Relaxed structures from a DFT study of these cases:
- C on O's site with added H near the interface of amorphous Al2O3 on amorphous InGaZnO4
- C on O's site near the interface of amorphous Al2O3 on amorphous InGaZnO4

They can include metastable forms and reference structures, such as a clean host or a free molecule. Learned potentials proposed many of the starting structures, and made any amorphous part.

A periodic cell (Al52CGa20HIn20O157Zn20, charge +4, net moment 1 μB), relaxed in r2SCAN:
271
Lattice="11 0 0 0 11 0 0 0 25.6374" pbc="T T T"
O 7.513 9.468 0.221
O 0.246 9.868 0.232
Ga 8.323 3.686 0.25
In 2.494 3.876 0.47
Zn 3.504 0.509 0.677
O 5.676 7.15 0.731
Zn 6.933 0.245 0.755
Ga 5.742 5.25 1.032
In 9.358 9.055 1.004
O 5.796 3.188 1.15
In 3.529 7.444 1.087
O 8.916 5.246 1.202
In 10.896 6.085 1.187
O 1.355 7.664 1.165
O 3.839 5.258 1.397
O 9.005 2.575 1.618
Zn 10.91 2.848 1.574
O 3.303 9.792 1.628
O 0.358 0.929 1.713
O 3.034 2.161 1.658
Zn 1.413 9.594 1.832
O 0.918 4.376 2.141
O 8.695 10.594 2.419
O 5.847 0.353 2.454
O 9.525 7.565 2.509
Ga 5.819 2.2 2.615
O 6.227 5.391 2.904
Ga 10.287 0.255 3.015
Zn 8.397 5.81 3.026
O 4.102 7.549 3.119
Zn 4.286 4.764 3.291
Ga 2.8 2.001 3.443
Zn 8.853 2.884 3.501
O 0.319 9.699 3.487
In 4.146 9.782 3.529
O 0.798 6.61 3.716
O 4.533 2.791 3.88
O 7.099 2.297 3.957
Ga 0.84 4.744 4.009
Ga 10.589 7.978 3.957
O 9.819 4.461 4.1
In 7.259 10.771 4.05
Zn 2.594 7.071 4.247
In 5.909 7.124 4.211
O 2.891 0.379 4.267
O 1.559 2.961 4.408
O 5.918 9.21 4.394
O 10.033 1.303 4.521
O 2.908 5.171 4.563
O 7.861 6.634 4.851
Zn 1.482 10.217 5.024
O 2.781 8.811 5.071
Ga 5.694 2.319 5.4
O 8.574 9.863 5.41
Zn 0.356 2.234 5.696
O 10.512 8.053 5.77
O 6.532 0.757 5.858
O 6.162 4.146 5.98
O 4.89 6.85 6.084
In 9.412 4.603 6.153
O 0.621 4.896 6.152
In 2.716 4.031 6.303
C 7.202 4.736 6.322
In 9.591 0.289 6.442
In 8.491 7.986 6.429
O 4.21 2.393 6.553
O 0.661 10.722 6.705
H 7.014 5.708 6.824
In 3.787 8.406 6.841
Zn 0.365 6.688 6.86
O 9.747 2.566 6.989
Zn 2.929 0.958 7.082
O 1.573 2.425 7.205
O 4.161 10.422 7.281
O 9.384 6.277 7.517
In 6.399 10.709 7.609
Zn 5.125 5.901 7.683
O 1.754 7.803 7.666
O 7.039 8.676 7.774
O 3.839 4.539 7.995
Ga 0.835 9.419 8.024
O 8.438 0.305 8.172
Ga 4.463 2.811 8.519
O 6.184 2.047 8.566
In 8.21 2.391 8.578
In 0.285 3.111 8.793
O 10.209 9.141 8.826
O 4.314 8.288 8.943
O 3.464 1.232 9.106
Zn 8.479 5.654 9.173
Ga 3.946 10.214 9.225
O 6.212 5.933 9.283
O 9.329 3.929 9.399
O 2.066 9.866 9.367
O 10.962 1.193 9.537
Zn 2.376 7.545 9.586
In 6.411 8.174 9.728
O 5.775 10.428 9.703
O 1.689 3.952 10.014
Zn 1.727 0.655 10.053
In 9.47 10.91 10.099
Ga 10.106 7.952 10.288
O 4.613 3.445 10.364
O 0.608 6.942 10.42
O 8.39 7.177 10.356
Zn 6.12 1.297 10.491
Ga 4.935 5.256 10.543
O 8.121 1.495 10.576
O 3.462 6.436 10.704
Ga 2.93 3.069 11.167
O 9.839 9.395 11.447
O 2.215 1.475 11.678
In 1.181 5.319 11.659
O 3.463 9.361 11.8
In 9.148 2.754 11.9
O 5.99 8.529 11.922
Ga 4.323 7.544 11.993
O 5.592 5.972 12.134
Zn 7.687 6.332 12.133
O 5.269 1.225 12.181
O 10.919 3.681 12.266
O 8.133 4.524 12.403
Zn 5.025 10.351 12.447
O 2.898 4.321 12.484
O 10.143 1.012 12.771
Ga 0.97 1.282 13.013
Ga 9.868 9.003 13.248
O 8.375 7.787 13.323
Ga 2.334 9.103 13.289
Zn 4.359 4.93 13.507
O 3.316 7.348 13.489
O 0.597 8.279 13.455
Ga 5.948 2.03 13.653
O 7.816 2.173 13.723
O 0.577 5.624 13.677
Ga 6.749 8.468 13.816
O 1.587 10.759 13.833
O 5.883 3.827 14.005
Al 0.054 4.002 14.091
Al 7.741 4.071 14.078
O 6.27 10.212 14.065
O 0.983 2.511 14.332
Al 0.668 7.002 14.696
O 9.535 9.959 14.746
In 9.338 1.069 14.837
O 9.427 3.787 14.86
O 7.489 5.6 15.043
O 3.178 9.263 15.063
O 5.763 7.63 15.23
O 5.318 1.461 15.33
Al 3.69 7.54 15.322
O 4.157 5.719 15.364
Al 1.991 10.467 15.568
O 10.264 7.259 15.708
Al 6.187 10.955 15.673
O 3.086 3.425 15.809
O 2.023 6.8 15.754
Al 5.856 5.729 15.851
Al 8.681 6.512 16.047
Al 1.431 2.527 16.076
O 0.671 4.275 16.075
Al 2.464 5.064 16.087
O 7.812 0.37 16.229
Al 9.881 8.994 16.25
O 2.279 1.002 16.285
O 0.578 9.666 16.34
Al 4.626 2.789 16.366
O 8.201 8.245 16.373
O 10.555 1.883 16.504
Al 9.833 3.593 16.686
O 5.778 4.119 16.757
O 5.572 9.772 16.811
Al 6.544 8.237 16.953
O 8.958 5.177 17.218
O 8.102 2.842 17.281
O 3.987 7.699 17.291
O 6.652 6.405 17.396
Al 7.294 4.358 17.63
O 2.801 10.201 17.746
Al 7.901 1.182 17.79
O 4.334 1.958 17.882
O 2.493 5.228 17.861
Al 4.247 9.333 17.873
Al 1.084 9.609 18.031
Al 2.69 1.077 18.113
O 1.564 2.568 18.053
Al 2.751 6.898 18.297
O 10.14 9.087 18.378
O 10.358 3.533 18.51
O 1.359 7.95 18.533
Al 10.9 1.776 18.614
O 6.5 0.556 18.678
Al 1.173 4.277 18.661
O 6.771 8.52 18.74
O 0.863 0.177 18.831
O 9.329 0.809 18.755
O 0.151 5.727 19.102
Al 7.219 6.802 19.166
Al 10.691 7.442 19.166
O 7.472 4.778 19.347
Al 9.443 5.016 19.273
Al 5.129 1.559 19.432
O 8.973 6.844 19.375
Al 9.487 10.272 19.599
O 4.588 9.38 19.669
Al 6.411 9.998 19.805
O 3.388 0.944 19.866
O 3.485 6.759 19.904
O 1.93 4.171 20.329
O 0.439 1.885 20.447
O 5.95 2.866 20.427
O 5.967 6.428 20.387
O 8.027 10.159 20.529
Al 0.973 0.173 20.699
Al 6.134 4.669 20.791
Al 4.844 7.789 20.753
O 5.606 0.4 20.917
O 2.148 9.793 20.867
Al 3.812 10.562 20.934
O 9.694 4.584 20.995
Al 2.952 5.467 20.965
O 0.138 7.575 20.957
O 10.5 10.212 21.019
Al 1.322 2.954 21.471
O 6.175 8.815 21.515
O 4.343 4.606 21.666
Al 6.524 1.75 21.764
Al 10.985 5.639 21.802
Al 1.741 8.255 21.8
O 1.692 6.331 21.933
O 3.6 8.127 22.053
Al 7.611 9.574 22.142
O 8.198 2.253 22.278
O 7.145 4.808 22.317
Al 8.775 4.048 22.434
O 0.967 0.432 22.525
O 2.696 2.399 22.499
O 0.516 3.997 22.629
Al 10.612 10.18 22.847
O 3.882 10.9 22.767
Al 4.107 3.369 22.928
O 9.805 6 23.038
O 9.079 9.028 22.97
O 7.069 0.048 23.133
O 5.572 2.375 23.134
Al 2.453 0.801 23.302
O 0.79 8.827 23.278
Al 6.582 5.725 23.728
O 5.017 6.384 23.724
Al 4.137 7.848 23.681
Al 8.412 1.285 23.787
Al 9.259 7.437 23.777
Al 5.345 10.778 23.78
O 9.928 0.415 24.153
O 9.285 3.671 24.199
O 7.565 7.141 24.228
Al 0.059 3.926 24.307
O 5.316 9.079 24.292
O 4.024 3.457 24.698
O 2.794 7.957 24.789
O 2.112 0.491 24.962
Al 5.671 2.594 25.028
Al 1.012 8.333 25.026
O 6.702 4.572 25.106
O 7.473 1.901 25.174
O 0.967 5.129 25.21
O 10.247 7.616 25.242
Al 6.517 8.176 25.235
O 5.171 0.767 25.26
O 0.529 2.535 25.299
Al 0.391 0.7 25.462

A periodic cell (Al52CGa20HIn20O157Zn20, charge +4, net moment 1 μB), relaxed in r2SCAN:
271
Lattice="11 0 0 0 11 0 0 0 25.6374" pbc="T T T"
Ga 8.317 3.63 0.216
O 7.589 9.451 0.22
O 0.295 9.889 0.283
In 2.566 3.858 0.433
Zn 6.895 0.188 0.64
Zn 3.551 0.449 0.628
O 5.717 7.185 0.675
O 9.053 5.229 0.913
Ga 5.802 5.316 0.942
In 10.985 6.098 1.022
In 3.595 7.498 1.105
O 1.405 7.672 1.139
In 9.409 9.048 1.056
O 5.899 3.177 1.186
O 3.938 5.256 1.388
O 3.084 2.138 1.598
Zn 10.899 2.857 1.61
O 3.374 9.77 1.649
O 8.986 2.648 1.678
O 0.408 0.956 1.77
Zn 1.487 9.599 1.863
O 0.926 4.418 2.136
O 5.875 0.24 2.363
O 9.594 7.433 2.522
Ga 5.86 2.049 2.575
O 8.848 10.477 2.579
Zn 8.495 5.644 2.701
O 6.474 5.49 2.84
Ga 10.389 0.282 3.127
O 4.282 7.601 3.125
Zn 4.579 4.627 3.189
Ga 2.838 1.898 3.367
In 4.436 9.808 3.491
Zn 8.742 2.838 3.561
O 0.423 9.68 3.553
O 1.099 6.745 3.729
O 4.574 2.689 3.825
Ga 1.301 4.916 3.867
Ga 10.718 7.928 3.904
O 7.086 1.997 4.016
O 3.02 0.3 4.202
O 9.516 4.572 4.152
O 6.27 9.101 4.172
In 7.477 10.763 4.24
In 6.029 7.074 4.319
O 1.703 2.938 4.405
O 3.177 5.199 4.377
Zn 2.878 7.172 4.361
O 10.036 1.481 4.477
Zn 1.659 10.142 5.021
Zn 10.926 3.036 5.28
O 3.055 8.847 5.262
Ga 5.629 2.103 5.415
O 6.074 4.271 5.492
O 10.504 7.799 5.699
O 8.916 10.241 5.738
O 6.024 0.344 5.791
O 7.647 6.956 5.757
O 0.899 4.834 5.896
In 2.859 3.95 6.005
In 8.892 5.269 6.014
C 7.088 4.026 6.184
O 4.904 6.792 6.204
O 4.069 2.303 6.505
O 7.138 2.827 6.678
Zn 0.449 6.504 6.794
In 8.86 8.452 6.813
O 1.024 10.681 6.808
In 9.967 0.622 6.884
O 10.163 2.741 7.027
Zn 2.88 0.704 7.057
In 3.838 8.302 7.11
H 4.433 5.274 7.373
Zn 6.407 6.798 7.412
O 9.638 6.16 7.733
O 3.756 4.695 7.788
O 1.817 7.597 7.773
O 4.055 10.332 7.783
In 6.223 10.781 7.793
O 7.088 8.708 7.965
Ga 0.987 9.287 8.118
O 8.295 0.433 8.292
Ga 4.188 2.852 8.442
O 2.439 2.095 8.466
O 10.213 8.983 8.562
O 5.75 1.845 8.726
In 7.829 2.459 8.694
In 0.172 3.207 8.813
O 6.425 5.524 8.924
O 10.827 1.111 9.14
O 4.653 8.089 9.131
Zn 8.453 5.537 9.229
Zn 2.02 6.403 9.365
O 1.995 9.927 9.518
O 9.195 3.77 9.601
Zn 1.653 0.789 9.787
Ga 3.853 9.68 9.751
O 1.475 4.403 9.914
In 6.609 8.457 10.037
O 5.66 10.408 10.003
O 4.371 3.544 10.227
Ga 5.052 5.308 10.196
Ga 10.006 7.982 10.156
In 9.388 0.19 10.348
O 8.32 7.157 10.347
O 3.498 6.314 10.548
O 0.436 6.929 10.48
Zn 5.852 1.315 10.65
O 7.814 1.619 10.691
Ga 2.703 3.411 11.071
O 9.695 9.388 11.325
O 2.071 1.723 11.394
O 3.528 9.336 11.666
In 9.071 2.897 11.806
In 0.869 5.471 11.886
O 5.625 5.906 11.885
Ga 4.33 7.409 11.874
O 5.968 8.469 12.129
O 10.157 1.012 12.19
Zn 7.64 6.383 12.177
O 10.926 3.64 12.333
O 5.07 1.206 12.354
O 8.195 4.623 12.485
O 2.665 4.454 12.558
Zn 5.061 10.299 12.586
Ga 0.907 1.318 12.787
Ga 9.836 9.04 13.162
Ga 2.291 9.056 13.157
O 3.276 7.352 13.347
O 8.383 7.829 13.321
Zn 4.332 4.865 13.393
O 0.542 8.265 13.416
O 1.597 10.782 13.597
Ga 5.954 2.008 13.708
O 7.833 2.154 13.686
O 0.11 5.678 13.78
O 5.881 3.832 13.927
Ga 6.806 8.491 13.979
Al 7.717 4.094 14.1
Al 10.945 3.952 14.185
O 6.315 10.246 14.152
O 0.614 2.246 14.338
O 9.55 10.074 14.639
Al 0.51 7.046 14.753
In 9.329 1.161 14.91
O 9.324 3.685 14.947
O 3.099 9.257 14.931
O 7.451 5.644 15.017
O 4.126 5.706 15.248
Al 3.631 7.531 15.241
O 5.675 7.631 15.234
O 5.378 1.499 15.41
Al 1.921 10.499 15.395
O 1.977 6.757 15.603
O 3.059 3.378 15.704
Al 5.806 5.754 15.817
O 10.172 7.347 15.821
Al 6.211 10.98 15.767
O 0.698 4.225 15.909
Al 2.454 5.037 15.997
Al 1.373 2.484 16.05
Al 8.577 6.567 16.12
O 2.248 0.979 16.209
O 8.067 8.36 16.221
Al 9.799 9.099 16.243
O 0.542 9.716 16.241
O 7.86 0.348 16.295
Al 4.579 2.798 16.392
O 10.509 1.885 16.596
O 5.721 4.16 16.737
Al 9.708 3.543 16.764
O 5.5 9.774 16.808
Al 6.465 8.255 16.956
O 8.9 5.154 17.192
O 3.918 7.685 17.24
O 8.015 2.836 17.318
O 6.691 6.429 17.341
Al 7.229 4.372 17.646
O 2.777 10.22 17.713
O 2.496 5.22 17.766
Al 7.871 1.182 17.858
O 4.28 1.979 17.902
Al 4.181 9.312 17.87
Al 1.056 9.641 17.948
O 1.552 2.591 17.995
Al 2.647 1.062 18.099
Al 2.704 6.88 18.298
O 10.111 9.153 18.3
O 10.334 3.544 18.508
O 1.351 7.997 18.471
O 6.437 0.538 18.645
Al 10.884 1.794 18.62
Al 1.177 4.306 18.638
O 6.731 8.514 18.716
O 0.852 0.201 18.778
O 9.304 0.855 18.804
O 0.146 5.768 18.848
Al 9.473 5.091 19.19
Al 7.212 6.815 19.174
Al 10.717 7.465 19.191
O 7.453 4.811 19.338
O 8.963 6.889 19.258
Al 5.087 1.546 19.458
O 4.553 9.352 19.647
Al 9.483 10.292 19.588
Al 6.372 9.983 19.804
O 3.336 0.919 19.867
O 3.433 6.748 19.906
O 1.909 4.228 20.314
O 0.473 1.905 20.403
O 5.975 2.835 20.42
O 5.94 6.422 20.364
O 8.007 10.153 20.475
Al 0.983 0.181 20.667
Al 4.827 7.784 20.74
Al 6.146 4.65 20.784
O 2.099 9.758 20.834
O 5.571 0.382 20.886
O 9.759 4.755 20.911
O 0.123 7.501 20.931
Al 3.76 10.511 20.926
Al 2.949 5.483 21.043
O 10.474 10.3 21.006
Al 1.314 2.982 21.447
O 6.19 8.812 21.472
O 4.382 4.598 21.649
Al 1.677 8.166 21.741
Al 6.594 1.691 21.769
Al 0.044 5.805 21.774
O 3.606 8.176 22.022
O 1.8 6.266 22.129
Al 7.622 9.61 22.112
O 8.27 2.316 22.183
Al 8.898 4.142 22.349
O 7.212 4.837 22.277
O 0.989 0.459 22.489
O 2.693 2.451 22.506
O 0.396 3.928 22.584
O 3.869 10.918 22.745
Al 10.626 10.208 22.816
Al 4.149 3.366 22.904
O 7.056 0.115 23.015
O 9.083 9.05 22.958
O 5.615 2.381 23.112
O 9.824 5.928 23.096
Al 2.457 0.83 23.279
O 0.792 8.847 23.263
Al 4.159 7.888 23.645
Al 6.617 5.745 23.672
O 5.058 6.426 23.689
Al 9.301 7.448 23.747
Al 5.374 10.817 23.692
Al 8.646 1.589 23.782
O 9.999 0.471 24.163
O 9.31 3.471 24.154
O 7.608 7.14 24.201
O 5.376 9.119 24.24
Al 0.089 3.883 24.279
O 4.087 3.463 24.685
O 2.857 8.037 24.802
O 2.132 0.509 24.946
Al 5.716 2.599 25.005
Al 1.071 8.404 24.999
O 6.717 4.569 25.061
O 1.059 5.079 25.146
O 5.2 0.775 25.21
O 7.51 1.907 25.152
O 10.293 7.66 25.22
Al 6.568 8.203 25.175
O 0.546 2.546 25.357
Al 0.427 0.709 25.49

A periodic cell (Al52CGa20HIn20O157Zn20, charge +4, net moment 1 μB), relaxed in r2SCAN:
271
Lattice="11 0 0 0 11 0 0 0 25.6374" pbc="T T T"
Ga 8.304 3.633 0.202
O 7.548 9.447 0.264
O 0.295 9.907 0.281
In 2.522 3.858 0.43
Zn 6.859 0.205 0.638
Zn 3.553 0.478 0.634
O 5.696 7.143 0.69
O 8.997 5.271 0.836
Ga 5.737 5.263 0.96
In 10.951 6.114 1.024
In 9.404 9.08 1.036
In 3.567 7.489 1.111
O 1.386 7.692 1.143
O 5.9 3.208 1.209
O 3.877 5.25 1.433
O 3.138 2.175 1.61
Zn 10.885 2.866 1.625
O 3.384 9.768 1.615
O 8.975 2.662 1.665
O 0.431 0.967 1.764
Zn 1.496 9.619 1.856
O 0.877 4.452 2.129
O 5.852 0.302 2.357
O 9.605 7.463 2.483
Ga 5.892 2.106 2.624
Zn 8.373 5.693 2.585
O 8.898 10.477 2.61
O 6.378 5.487 2.905
Ga 10.446 0.283 3.139
O 4.264 7.604 3.139
Zn 4.454 4.7 3.264
Ga 2.874 1.944 3.373
In 4.46 9.828 3.432
Zn 8.795 2.832 3.576
O 0.488 9.694 3.601
O 1.13 6.749 3.702
Ga 10.763 7.946 3.848
O 4.63 2.752 3.916
Ga 1.231 4.89 3.889
O 9.315 4.654 3.954
O 3.072 0.32 4.147
O 7.128 1.974 4.052
O 6.297 9.146 4.122
O 1.675 2.971 4.304
In 6.039 7.13 4.306
In 7.557 10.767 4.274
Zn 2.878 7.162 4.407
O 10.068 1.499 4.454
O 3.094 5.184 4.548
Zn 1.766 10.215 5.072
O 3.1 8.853 5.273
Ga 5.622 2.019 5.475
Zn 0.07 2.733 5.559
O 10.37 7.566 5.601
In 9.222 5.536 5.741
O 7.652 6.968 5.741
O 9.017 10.186 5.742
O 0.567 4.835 5.77
O 6.164 0.323 5.869
In 2.688 3.817 6.111
O 7.144 4.41 6.051
O 4.935 6.775 6.184
C 6.923 3.33 6.483
O 4.119 2.3 6.6
Zn 0.509 6.499 6.847
In 8.866 8.43 6.843
O 1.008 10.544 6.85
In 10.022 0.47 7.037
O 1.387 2.442 7.057
O 9.685 2.583 7.096
In 3.917 8.339 7.101
H 4.334 5.309 7.313
Zn 2.714 0.876 7.37
Zn 6.455 6.733 7.372
O 9.627 6.098 7.688
O 1.885 7.517 7.749
O 3.731 4.693 7.787
O 4.011 10.375 7.802
In 6.237 10.761 7.867
O 7.086 8.675 7.953
Ga 1.045 9.185 8.153
O 8.355 0.272 8.392
Ga 4.419 2.867 8.449
In 8.015 2.445 8.531
O 10.27 8.845 8.537
O 5.975 1.848 8.638
In 0.177 3.135 8.699
O 6.489 5.625 8.959
O 4.667 8.125 9.11
O 10.901 1.04 9.175
O 3.053 1.822 9.155
Zn 8.509 5.511 9.221
Zn 2.107 6.269 9.337
O 9.311 3.784 9.621
O 1.993 9.81 9.571
Ga 3.881 9.718 9.743
O 1.568 4.263 9.818
Zn 1.645 0.641 9.995
In 6.628 8.4 10.014
O 5.712 10.415 10.002
O 4.639 3.575 10.217
Ga 5.14 5.347 10.242
Ga 10.089 7.913 10.188
O 8.377 7.151 10.348
In 9.396 0.182 10.4
O 0.479 6.782 10.431
O 3.567 6.338 10.537
Zn 5.949 1.385 10.597
O 7.894 1.673 10.618
Ga 2.869 3.159 10.862
O 9.805 9.364 11.307
O 2.05 1.641 11.53
O 3.556 9.378 11.672
In 9.092 2.917 11.781
In 1.013 5.282 11.805
O 5.682 5.971 11.919
Ga 4.351 7.439 11.884
O 5.992 8.513 12.091
Zn 7.694 6.397 12.185
O 10.116 0.973 12.261
O 5.137 1.248 12.291
O 10.945 3.567 12.365
O 2.813 4.291 12.351
O 8.232 4.636 12.488
Zn 5.101 10.347 12.531
Ga 0.867 1.318 12.862
Ga 2.309 9.084 13.166
Ga 9.871 9.057 13.163
O 3.278 7.367 13.338
O 8.395 7.867 13.305
Zn 4.323 4.82 13.363
O 0.563 8.27 13.396
Ga 5.97 2.025 13.693
O 7.849 2.173 13.691
O 0.29 5.631 13.715
O 1.571 10.772 13.652
O 5.898 3.846 13.918
Ga 6.8 8.506 13.944
Al 7.731 4.102 14.095
O 6.317 10.262 14.132
Al 10.95 3.956 14.201
O 0.57 2.239 14.402
Al 0.554 7.026 14.695
O 9.558 10.069 14.651
In 9.336 1.16 14.91
O 3.12 9.261 14.941
O 9.329 3.731 14.959
O 7.458 5.656 15.006
O 4.127 5.705 15.216
Al 3.641 7.534 15.235
O 5.691 7.64 15.217
O 5.359 1.503 15.382
Al 1.934 10.488 15.433
O 1.988 6.771 15.614
O 3.045 3.386 15.701
O 10.188 7.321 15.74
Al 6.202 10.989 15.749
Al 5.808 5.754 15.794
O 0.688 4.238 15.936
Al 2.45 5.048 16.003
Al 1.358 2.492 16.082
Al 8.6 6.559 16.097
O 2.236 0.987 16.229
Al 9.825 9.071 16.224
O 7.844 0.371 16.283
O 8.101 8.339 16.253
O 0.549 9.698 16.261
Al 4.57 2.8 16.379
O 10.487 1.893 16.625
O 5.715 4.16 16.718
Al 9.698 3.556 16.777
O 5.511 9.775 16.797
Al 6.48 8.253 16.951
O 8.894 5.17 17.202
O 3.928 7.686 17.238
O 8.005 2.852 17.329
O 6.665 6.424 17.342
Al 7.213 4.391 17.644
O 2.777 10.217 17.708
O 2.496 5.226 17.772
Al 7.867 1.19 17.853
O 4.277 1.981 17.893
Al 4.19 9.315 17.863
O 1.546 2.599 18.009
Al 1.055 9.637 17.969
Al 2.641 1.065 18.105
Al 2.711 6.887 18.298
O 10.123 9.143 18.321
O 10.325 3.553 18.522
O 1.358 7.996 18.493
O 6.435 0.543 18.647
Al 10.871 1.799 18.626
Al 1.168 4.317 18.64
O 6.725 8.519 18.715
O 0.852 0.207 18.785
O 9.294 0.851 18.808
O 0.136 5.776 18.855
Al 9.462 5.099 19.2
Al 7.203 6.819 19.173
Al 10.712 7.47 19.206
O 7.439 4.818 19.34
O 8.953 6.894 19.278
Al 5.084 1.553 19.452
O 4.55 9.361 19.646
Al 9.476 10.289 19.593
Al 6.368 9.991 19.803
O 3.336 0.925 19.865
O 3.435 6.755 19.909
O 1.902 4.238 20.316
O 0.463 1.911 20.412
O 5.959 2.847 20.418
O 5.937 6.435 20.372
O 8 10.149 20.48
Al 0.973 0.189 20.675
Al 4.821 7.793 20.744
Al 6.135 4.662 20.784
O 2.091 9.768 20.838
O 5.568 0.391 20.889
O 9.748 4.757 20.922
O 0.111 7.507 20.946
Al 3.755 10.517 20.926
Al 2.941 5.493 21.044
O 10.464 10.307 21.015
Al 1.309 2.992 21.447
O 6.175 8.824 21.487
O 4.372 4.61 21.654
Al 1.67 8.173 21.745
Al 6.573 1.706 21.766
Al 0.037 5.807 21.785
O 3.597 8.188 22.025
O 1.796 6.276 22.133
Al 7.612 9.615 22.118
O 8.25 2.317 22.181
Al 8.877 4.141 22.348
O 7.198 4.844 22.281
O 0.981 0.465 22.501
O 2.688 2.457 22.505
O 0.404 3.945 22.588
O 3.865 10.921 22.747
Al 10.618 10.212 22.822
Al 4.135 3.382 22.911
O 7.052 0.119 23.03
O 9.071 9.054 22.968
O 5.601 2.399 23.113
O 9.817 5.928 23.109
Al 2.455 0.838 23.28
O 0.79 8.858 23.267
Al 4.145 7.894 23.647
Al 6.598 5.745 23.678
O 5.043 6.434 23.694
Al 5.365 10.815 23.698
Al 8.62 1.579 23.778
Al 9.283 7.447 23.753
O 9.298 3.468 24.144
O 9.987 0.478 24.17
O 7.591 7.141 24.215
Al 0.069 3.905 24.276
O 5.359 9.12 24.264
O 4.07 3.482 24.696
O 2.842 8.027 24.805
O 2.134 0.536 24.953
Al 5.71 2.623 25
O 6.672 4.549 25.049
Al 1.06 8.409 25
O 1.034 5.104 25.145
O 5.189 0.793 25.203
O 7.493 1.914 25.153
O 10.283 7.68 25.215
Al 6.543 8.188 25.2
O 0.545 2.57 25.36
Al 0.426 0.727 25.486
